Calculated properties

Crystal; Case; Theory; Remark; Energy of the transition state relative to the neutral site alone and a free H atom [eV]
near-interface Si-O bond (regular, non-defective) in the SiO2/GaN(1-100) stack; 1.3 Å into the amorphous SiO2 from interface 1, total charge 0, reaction: among the atoms of Si-O + a free H atom, a step that forms O-H; LC-ωPBE; "one path at one site in one model; a more direct path may be much lower; not checked against measurements"; 1.61